Simulation summary

## SiHI$_2$/RhSi(011) (MnP-type, b < a < c setting, Si-terminated) with 8.2 I/nm² preadsorbed, lateral cell area: 1.58 nm²
rev-vdW-DF2 results
remark: the layer rearranges into a higher form than its reference, and a lower one may exist
minimum bond length from adsorbed-species iodine to surface silicon: 2.75 Å
minimum bond length from adsorbed-species silicon to surface rhodium: 2.40 Å
longest I–Si bond in the adsorbed species: 2.67 Å
intramolecular Si–H bond length of the adsorbed species: 1.50 Å